Within PBEsol, trigonal HfAlNbN₃ [No. 164] (P-3m1 order with 0% unlike pairs) is found to have a density of states within about 0.4 eV of the Fermi level of 0.262 states/eV per atom and an energy relative to the P3m1 order of -15.09 meV/atom.